[r2SCAN meta-GGA] GaNiMn2N (P4/mmm, #123): bulk modulus K = 145 GPa
[r2SCAN meta-GGA] AlFe2 (I4/mmm, #139): bulk modulus K = 149 GPa
[r2SCAN meta-GGA] NbCuTe2 (P21/m, #11): bulk modulus K = 70 GPa
[r2SCAN meta-GGA] TaCrAl (Amm2): bulk modulus K = 172 GPa
[r2SCAN meta-GGA] Ti20Si12C (P2/m, #10): bulk modulus K = 154 GPa
[r2SCAN meta-GGA] PdRu3Y2 (R-3m, #166): bulk modulus K = 165 GPa
[r2SCAN meta-GGA] Pd5La3Si (Imma, #74): bulk modulus K = 91 GPa
[r2SCAN+U] WAlSr2O6 (I4/mmm, #139): bulk modulus K = 187 GPa
[r2SCAN+rVV10] Gd4Sb3 (I-43d, #220): bulk modulus K = 69 GPa
[r2SCAN meta-GGA] Al5IrCa (P4/mmm, #123): bulk modulus K = 92 GPa
[r2SCAN meta-GGA] Zn2Ge3O8 (P4332, #212): bulk modulus K = 163 GPa
[r2SCAN meta-GGA] CuNiHf (Cmcm, #63): bulk modulus K = 169 GPa